{"compound": "Bi₃SbS₆", "space_group": "P2₁/m", "method": "r²SCAN and r²SCAN+rVV10", "electronic permittivity": 11.5, "ionic permittivity": 56.9, "refractive index": 3.39, "birefringence": 0.590, "reflectance below the gap": 0.296, "electronic polarisability [Å³ per formula unit]": 48.2}
{"compound": "BaSrO₂ (barium strontium oxide)", "space_group": "P4/mmm", "method": "HSE06", "electronic permittivity": 3.53, "refractive index": 1.88, "birefringence": 0.001, "reflectance below the gap": 0.093, "electronic polarisability [Å³ per formula unit]": 8.47}